Calculated properties

At the RPBE on r²SCAN geometries level, one impact of a neutral 50 eV Ar atom on initially bare Si(100), with buckled dimers (p(2×2)), after adding 13.5 F per nm² (incident at 55° from the normal, on a line that passes 1.98 Å from F 1.0 Å above the top and 0.81 Å from F 0.9 Å above the top, slab at 0 K) (remark: not checked against measurements; the slab is thin for this impact; one trajectory, not a mean) shows a lasting energy change (of the relaxed slab and whatever left it, at rest, over the untouched slab and the free projectile) of 7.51 eV.